DFT results

* SrCaF4 in P4/mmm: PBEsol volume 15 Å³/atom
* F1 N1 Pb1 Sn1 in Pmm2, ultrathin sheet, 2 layers: LDA density of states within about 0.2 eV of the Fermi level 0.304 states/eV per atom
* Si4 Ta1 W1 in Cmmm: PBEsol density of states within about 0.2 eV of the Fermi level 0.233 states/eV per atom
* Ti2N2ClBr in Pmm2, Te substituting for Br, 1 in 4: PBE+D3(BJ) (remark: doubtful: the moment doesn't fit the electron count, so bands are partly filled on this k-mesh) net spin moment of the cell 0.516 μB, largest spin moment on one atom 0.151 μB
* Al4 Ni1 Ru1 in R-3m: PET-OMat-S (machine-learned potential) formation energy -0.4 eV/atom
* Co1 Ni1 Si4 in R-3m, neutral Ni monovacancy (VNi), 24-atom cell, from the pure elements: r2SCAN formation energy 3.0 eV
* Ga1 In1 Se2 in P3m1, ultrathin sheet, 1 layer: PBE+D3 (remark: doubtful) electron affinity 4.2 eV
* HfZrMo4 in F-43m, neutral C interstitial, 24-atom cell, from the pure elements: PET-MAD-S 1.6 (machine-learned potential) formation energy 0.5 eV
* C2 Mo1 Si1 in P-4m2, Sb-for-Mo substitution (SbMo), 1 in 8: PBEsol density of states within about 0.4 eV of the Fermi level 0.600 states/eV per atom
* Au2 Ti1 in I4/mmm, under -0.8% of biaxial strain in the (001) plane: RPBE density of states within about 0.4 eV of the Fermi level 0.606 states/eV per atom, spin polarisation near the Fermi level 29.71 %, largest spin moment on one atom 0.316 μB
* rock-salt zinc oxide(0 0 1) slab, 10.7 Å film: PBE calculated band gap 0.6 eV [experiment: bulk ZnO (P63mc): band gap = 3.34 eV]
* Bi1 Sb1 Se1 Te2 in R3m, ultrathin sheet, 2 layers: PBE0@PBE (remark: doubtful) electron affinity 4.1 eV